[Slack's formula on r2SCAN+rVV10's elastic constants] monoclinic Cu(C4H4N2)(NO3)2·2H2O [C2/c, monoclinic]: lattice thermal conductivity at 300 K from the Slack model = 0.4 W m-1 K-1
[Slack's formula on r2SCAN+rVV10's elastic constants] tetragonal BeCdSn2P4 [I-4, tetragonal]: lattice thermal conductivity at 300 K from the Slack model = 7.8 W m-1 K-1